Computed values

CoMo11 [Immm] | EAM (force field) | G_H: 112.8 GPa | Young's modulus (Voigt–Reuss–Hill average): 291.6 GPa | Poisson's ratio (Voigt–Reuss–Hill average): 0.293 | polycrystalline longitudinal sound velocity: 6.208 km s⁻¹ | transverse sound velocity v_t of the polycrystalline aggregate: 3.358 km s⁻¹ | Debye temperature (elastic): 448.3 K
triclinic Sc₃In₃Sb₂Se₄ [P1̄] | PET-OMat-S (machine-learned potential) | G_H: 19.61 GPa | Young's modulus (Voigt–Reuss–Hill average): 50.67 GPa | Poisson's ratio (Voigt–Reuss–Hill average): 0.292 | polycrystalline longitudinal sound velocity: 3.522 km s⁻¹ | transverse sound velocity v_t of the polycrystalline aggregate: 1.909 km s⁻¹ | Debye temperature (elastic): 212.2 K
PbTaNO2 [P4/mmm] | SevenNet-l3i5 (machine-learned potential) | G_H: 101.8 GPa | Young's modulus (Voigt–Reuss–Hill average): 260.7 GPa | stiffness matrix element C11: 373.1 GPa | stiffness matrix element C12: 104.6 GPa | stiffness matrix element C13: 107.1 GPa | stiffness matrix element C33: 398.6 GPa
tetragonal NaAlTiSe₄ [I4̄] | DFT-PBEsol | G_H: 4.35 GPa | Young's modulus (Voigt–Reuss–Hill average): 11.92 GPa | stiffness matrix element C11: 27.78 GPa | stiffness matrix element C12: 11.29 GPa | stiffness matrix element C13: 12.74 GPa
Sr4CuAuBi2 [P4/mmm] | vdW-DF3-opt2 | G_H: 21.96 GPa | Young's modulus (Voigt–Reuss–Hill average): 55.18 GPa | stiffness matrix element C11: 66.01 GPa | stiffness matrix element C12: 29.76 GPa | stiffness matrix element C13: 18.00 GPa | stiffness matrix element C33: 76.10 GPa
orthorhombic Ga₄CO₄ [Cmc2₁] | SevenNet-l3i5 (machine-learned potential) | G_H: 44.21 GPa | Young's modulus (Voigt–Reuss–Hill average): 116.2 GPa | Poisson's ratio (Voigt–Reuss–Hill average): 0.314 | polycrystalline longitudinal sound velocity: 5.934 km s⁻¹ | transverse sound velocity v_t of the polycrystalline aggregate: 3.092 km s⁻¹ | Debye temperature (elastic): 425.8 K
tetragonal Ti₂RuGe₂ [P4/mbm] | PET-OMat-S (machine-learned potential) | G_H: 74.73 GPa | Young's modulus (Voigt–Reuss–Hill average): 192.0 GPa | stiffness matrix element C11: 277.7 GPa | stiffness matrix element C12: 139.7 GPa | stiffness matrix element C13: 109.0 GPa | stiffness matrix element C33: 151.3 GPa
orthorhombic Mn₃Pt₄Ni [Cmmm] | MACE-MPA-0 (machine-learned potential) | G_H: 75.18 GPa | Young's modulus (Voigt–Reuss–Hill average): 199.4 GPa | Poisson's ratio (Voigt–Reuss–Hill average): 0.326 | polycrystalline longitudinal sound velocity: 4.509 km s⁻¹ | transverse sound velocity v_t of the polycrystalline aggregate: 2.292 km s⁻¹ | Debye temperature (elastic): 313.2 K
trigonal LaTiNbO₆ [P3̄1c] | DFT-PBEsol | G_H: 53.99 GPa | Young's modulus (Voigt–Reuss–Hill average): 144.2 GPa | stiffness matrix element C11: 273.5 GPa | stiffness matrix element C12: 139.8 GPa | stiffness matrix element C13: 96.82 GPa
LaPdAl [C2/m] | MACE-MPA-0 (machine-learned potential) | G_H: 20.83 GPa | Young's modulus (Voigt–Reuss–Hill average): 55.72 GPa | Poisson's ratio (Voigt–Reuss–Hill average): 0.337 | polycrystalline longitudinal sound velocity: 3.650 km s⁻¹ | transverse sound velocity v_t of the polycrystalline aggregate: 1.808 km s⁻¹ | Debye temperature (elastic): 210.5 K
tetragonal Ba₅Bi₂OSe [P4/mmm] | DFT-PBEsol | G_H: 20.39 GPa | Young's modulus (Voigt–Reuss–Hill average): 51.46 GPa | stiffness matrix element C11: 69.22 GPa | stiffness matrix element C12: 20.08 GPa | stiffness matrix element C13: 19.71 GPa
orthorhombic Hf₃Pd₄Si₄ [Immm] | PET-OMat-S (machine-learned potential) | G_H: 78.21 GPa | Young's modulus (Voigt–Reuss–Hill average): 202.8 GPa | Poisson's ratio (Voigt–Reuss–Hill average): 0.296 | polycrystalline longitudinal sound velocity: 5.184 km s⁻¹ | transverse sound velocity v_t of the polycrystalline aggregate: 2.788 km s⁻¹ | Debye temperature (elastic): 367.0 K
orthorhombic Co₅Ni₃Cu₂ [Amm2] | SevenNet-l3i5 (machine-learned potential) | G_H: 69.94 GPa | Young's modulus (Voigt–Reuss–Hill average): 189.3 GPa | Poisson's ratio (Voigt–Reuss–Hill average): 0.353 | polycrystalline longitudinal sound velocity: 5.851 km s⁻¹ | transverse sound velocity v_t of the polycrystalline aggregate: 2.787 km s⁻¹ | Debye temperature (elastic): 419.3 K
monoclinic InCrGaF₆ [C2] | DFT-r2SCAN | G_H: 11.30 GPa | Young's modulus (Voigt–Reuss–Hill average): 30.37 GPa | max. atomic spin moment m_s: 3.321 μ_B | Poisson's ratio (Voigt–Reuss–Hill average): 0.344 | polycrystalline longitudinal sound velocity: 3.490 km s⁻¹ | transverse sound velocity v_t of the polycrystalline aggregate: 1.702 km s⁻¹
hexagonal ScZrSnN [P6̄m2] | MACE-MPA-0 (machine-learned potential) | G_H: 74.20 GPa | Young's modulus (Voigt–Reuss–Hill average): 187.4 GPa | stiffness matrix element C11: 239.0 GPa | stiffness matrix element C12: 93.13 GPa | stiffness matrix element C13: 79.32 GPa | stiffness matrix element C33: 208.5 GPa
Sr2AgSb [Fm-3m] | DFT-PBEsol | G_H: 25.09 GPa | Young's modulus (Voigt–Reuss–Hill average): 61.82 GPa | stiffness matrix element C11: 76.28 GPa | stiffness matrix element C12: 19.46 GPa | stiffness matrix element C44: 23.10 GPa | Poisson's ratio (Voigt–Reuss–Hill average): 0.232
tetragonal Co₂CuAl [P4/mmm] | PET-OMat-S (machine-learned potential) | G_H: 73.32 GPa | Young's modulus (Voigt–Reuss–Hill average): 192.4 GPa | stiffness matrix element C11: 323.5 GPa | stiffness matrix element C12: 41.44 GPa | stiffness matrix element C13: 154.8 GPa | stiffness matrix element C33: 189.8 GPa
trigonal Ga₄B₂P₅Sb [P3m1] | PET-OMat-S (machine-learned potential) | G_H: 34.57 GPa | Young's modulus (Voigt–Reuss–Hill average): 91.01 GPa | stiffness matrix element C11: 128.5 GPa | stiffness matrix element C12: 44.52 GPa | stiffness matrix element C13: 61.61 GPa | stiffness matrix element C33: 159.8 GPa
hexagonal AuBi [P6₃/mmc] | PET-OMat-S (machine-learned potential) | G_H: 5.83 GPa | Young's modulus (Voigt–Reuss–Hill average): 17.02 GPa | stiffness matrix element C11: 75.51 GPa | stiffness matrix element C12: 74.55 GPa | stiffness matrix element C13: 60.79 GPa | stiffness matrix element C33: 111.0 GPa
orthorhombic Ag₂SiSeTe₂ [Cmc2₁] | PET-OMat-S+D3(BJ) (machine-learned potential) | G_H: 11.39 GPa | Young's modulus (Voigt–Reuss–Hill average): 31.38 GPa | Poisson's ratio (Voigt–Reuss–Hill average): 0.378 | polycrystalline longitudinal sound velocity: 3.163 km s⁻¹ | transverse sound velocity v_t of the polycrystalline aggregate: 1.402 km s⁻¹ | Debye temperature (elastic): 155.9 K
triclinic Mg₃ZnHg₂S₄Se₂ [P1] | PET-OMAD-S (machine-learned potential) | G_H: 17.08 GPa | Young's modulus (Voigt–Reuss–Hill average): 46.55 GPa | Poisson's ratio (Voigt–Reuss–Hill average): 0.362 | polycrystalline longitudinal sound velocity: 4.064 km s⁻¹ | transverse sound velocity v_t of the polycrystalline aggregate: 1.887 km s⁻¹ | Debye temperature (elastic): 219.9 K
rhombohedral In₃Ga₄PAs₆ [R3m] | PET-OMat-S (machine-learned potential) | G_H: 30.35 GPa | Young's modulus (Voigt–Reuss–Hill average): 76.71 GPa | stiffness matrix element C11: 97.53 GPa | stiffness matrix element C12: 33.59 GPa | stiffness matrix element C13: 28.17 GPa | stiffness matrix element C33: 112.3 GPa
orthorhombic SiGe [Pnnm] | SevenNet-0 (machine-learned potential) | G_H: 33.91 GPa | Young's modulus (Voigt–Reuss–Hill average): 87.65 GPa | Poisson's ratio (Voigt–Reuss–Hill average): 0.292 | theoretical Vickers hardness (H_v, empirical model): 5.120 GPa | polycrystalline longitudinal sound velocity: 5.488 km s⁻¹ | transverse sound velocity v_t of the polycrystalline aggregate: 2.972 km s⁻¹
triclinic C₂₂H₁₅I₂O₆P [P1] | rVV10 | G_H: 4.49 GPa | Young's modulus (Voigt–Reuss–Hill average): 11.98 GPa | Poisson's ratio (Voigt–Reuss–Hill average): 0.333
rhombohedral CdAl₄P₄S [R3m] | PET-OMat-S (machine-learned potential) | G_H: 40.77 GPa | Young's modulus (Voigt–Reuss–Hill average): 103.8 GPa | stiffness matrix element C11: 136.8 GPa | stiffness matrix element C12: 48.94 GPa | stiffness matrix element C13: 40.53 GPa | stiffness matrix element C33: 154.0 GPa
delafossite silver indium oxide [R3̄m] | DFT-r2SCAN | G_H: 30.19 GPa | Young's modulus (Voigt–Reuss–Hill average): 83.90 GPa | stiffness matrix element C11: 179.8 GPa | stiffness matrix element C12: 75.45 GPa | stiffness matrix element C13: 86.89 GPa
Hg2Zn3Se4Te [Imm2] | Stillinger-Weber (force field) | G_H: 22.87 GPa | Young's modulus (Voigt–Reuss–Hill average): 60.94 GPa | Poisson's ratio (Voigt–Reuss–Hill average): 0.332 | polycrystalline longitudinal sound velocity: 3.690 km s⁻¹ | transverse sound velocity v_t of the polycrystalline aggregate: 1.849 km s⁻¹ | Debye temperature (elastic): 208.9 K
MgPbSe2 [P4/mmm] | BEEF-vdW | G_H: 29.76 GPa | Young's modulus (Voigt–Reuss–Hill average): 74.09 GPa | stiffness matrix element C11: 86.41 GPa | stiffness matrix element C12: 41.76 GPa | stiffness matrix element C13: 16.91 GPa | stiffness matrix element C33: 111.3 GPa
trigonal HgCd₃Se₂Te₂ [P3m1] | DFT-r2SCAN | G_H: 13.85 GPa | Young's modulus (Voigt–Reuss–Hill average): 37.70 GPa | stiffness matrix element C11: 64.92 GPa | stiffness matrix element C12: 38.20 GPa | stiffness matrix element C13: 31.43 GPa | stiffness matrix element C33: 73.63 GPa
hexagonal TaS (tantalum monosulfide) [P6₃/mmc] | PET-OMat-S (machine-learned potential) | G_H: 107.6 GPa | Young's modulus (Voigt–Reuss–Hill average): 273.3 GPa | stiffness matrix element C11: 304.5 GPa | stiffness matrix element C12: 155.3 GPa | stiffness matrix element C13: 128.1 GPa | stiffness matrix element C33: 346.4 GPa
hexagonal KLuTe₂ [P6₃/mmc] | MACE-MPA-0 (machine-learned potential) | G_H: 15.22 GPa | Young's modulus (Voigt–Reuss–Hill average): 38.18 GPa | stiffness matrix element C11: 50.24 GPa | stiffness matrix element C12: 15.61 GPa | stiffness matrix element C13: 14.71 GPa | stiffness matrix element C33: 43.06 GPa
orthorhombic Pt₅Al₃ [Cmmm] | EAM (force field) (remark: doubtful: it relaxed to a cell whose proportions differ from the given one's by over 8%) | G_H: 56.56 GPa | Young's modulus (Voigt–Reuss–Hill average): 156.1 GPa | Poisson's ratio (Voigt–Reuss–Hill average): 0.380 | polycrystalline longitudinal sound velocity: 4.471 km s⁻¹ | transverse sound velocity v_t of the polycrystalline aggregate: 1.970 km s⁻¹ | Debye temperature (elastic): 268.2 K